DFT results

interstitial H near the Ge(110)/GeO₂ interface, Δz = 7.7 Å into Ge from interface 1, 2 Ge bonded in the +1 state, 1 Ge in the -1 state | r²SCAN (remark: one site in one model; its depth differs with its charge; the same calculation in HSE06 missed its lab check) | defect level (+1/-1) above EV of germanium 0.19 eV
a Ge vacancy near the interface of SiO2 on Ge(001), 2.0 Å into the Ge from interface 1, at a site bonded to 4 Ge | HISS (remark: one site in one model; not converged with the cell's size; the same calculation in HSE06 missed its lab check) | defect level (0/-2) above EV of germanium 0.35 eV